Calculated properties

With LDA (VWN), we obtain for MgYCu₂ (#194) a DOS within ~0.2 eV of EF of 0.744 states/eV per atom. With DFT (PBEsol), we obtain for La3CuN3 (P4/mmm) a DOS within ~0.2 eV of EF of 0.218 states/eV per atom, a polycrystalline shear modulus in the Voigt-Reuss-Hill approximation of 64.19 GPa, a Hill Young's modulus EH of 164.4 GPa, an elastic constant C11 of 204.0 GPa, an elastic constant C12 of 88.82 GPa and an elastic constant C13 of 63.02 GPa. Calculations on RuCo3Al4 (P4/mmm) with MS-B86bl yield a DOS within ~0.2 eV of EF of 0.301 states/eV per atom. With DFT-LDA, we obtain for La₂CoNiCu₂Si₄ (#99) ((110)-plane biaxial strain: +3%) (remark: doubtful) a DOS within ~0.2 eV of EF of 0.556 states/eV per atom. With HSE06 hybrid DFT, we obtain for HgSnSeTe (#38) (constrained to the PbSnSeTe lattice) a DOS within ~0.2 eV of EF of 0.375 states/eV per atom and an average band velocity magnitude at EF of 6.064 10⁵ m/s. With DFT (PBEsol), we obtain for FeCo₂Ga₄ (#139) (remark: doubtful) a DOS within ~0.2 eV of EF of 0.576 states/eV per atom. With r2SCAN meta-GGA, we obtain for Fe₃PtNi₄ (#47) a DOS within ~0.2 eV of EF of 0.655 states/eV per atom, an electron spin polarization in an energy window around EF of -55.64 % and a largest local spin magnetic moment μ_spin of 3.133 Bohr magnetons. With MS2, we obtain for B2 SnTe (at 4 GPa) a DOS within ~0.2 eV of EF of 0.658 states/eV per atom and an average band velocity magnitude at EF of 8.932 10⁵ m/s. Calculations on Zr₄AgIn₃ (#123) with rVV10 yield a DOS within ~0.2 eV of EF of 0.696 states/eV per atom. With N12, we obtain for PdNiCuSn (#47) a DOS within ~0.2 eV of EF of 0.444 states/eV per atom and an average band velocity magnitude at EF of 5.847 10⁵ m/s. Calculations on YPdGa (#189) ((0001)-plane biaxial strain: -0.8%) with r2SCAN meta-GGA (remark: doubtful) yield a DOS within ~0.2 eV of EF of 0.637 states/eV per atom and an energy difference ΔE with respect to the unstrained lattice of 1.081 meV/atom. With r2SCAN+D3(BJ), we obtain for Ga₄NAs₃ (#156) a DOS within ~0.2 eV of EF of 0.059 states/eV per atom. Calculations on CaPdAu (#74) (constrained to the CaPdCu lattice) with r2SCAN meta-GGA yield a DOS within ~0.2 eV of EF of 0.251 states/eV per atom. Calculations on Zr₂GeP₃ (#115) with rSCAN yield a DOS within ~0.2 eV of EF of 0.299 states/eV per atom. With DFT (PBEsol), we obtain for Ca₅Ga₄Pb (#123) a DOS within ~0.2 eV of EF of 0.425 states/eV per atom. With r2SCAN+SOC, we obtain for CaLiGa₃ (#119) a DOS within ~0.2 eV of EF of 0.327 states/eV per atom.